Simulation summary

## 4H-SiC, point defect Ga_C, 4H, hex. C site, net charge -1, excl. free-carrier scattering, orientation avg.
HSE06 (partly with r2SCAN force constants) + T-matrix and Boltzmann transport results
remark: the same calculation in r2SCAN missed its lab check on dopants that give free carriers; the defect's scattering is probably a little low; rough, as it's largely extrapolated to long waves
phonon heat conductivity for 1 × 10²¹ defects per cubic centimeter at 300 K: 69.8 W/(m K)